DFT results

Formula	System	Theory	Remark	Harmonic vibrational frequency (intensity-weighted average) [cm⁻¹]
alpha-cristobalite SiO2 (101) surface carrying 4.9 × 10¹⁴ single silanols/cm²	band of the bend of CH bonded to two C and Mg (the 3rd highest in wavenumber of 4 such; 2 modes per cell) at the reacting site after the step O-SiMe3* + MgCp2 → O-Mg(C5H5)* + Si(C5H5)Me3 (earlier: SiMe3(NMe2) binds at O-H and loses NMe2 as HNMe2), A_cell = 1.6 nm²	r2SCAN+rVV10	such values missed their lab check in r2SCAN+rVV10; the product may have lower forms	879